{"formula": "costibite cobalt antimony sulfide", "case": "neutral antisite antimony on the cobalt sublattice (Sb_Co), simulation box of 24 atoms", "xc": "PBEsol", "average DOS within approximately ±0.4 eV of the Fermi level [states/eV per atom]": 0.352}
{"formula": "Ir3RuO8", "sg": "Cmmm", "case": "fluorine incorporated on the oxygen sublattice (F_O) (site 1 of 3), doped with 12.5% fluorine", "xc": "PBEsol", "average DOS within approximately ±0.4 eV of the Fermi level [states/eV per atom]": 0.470}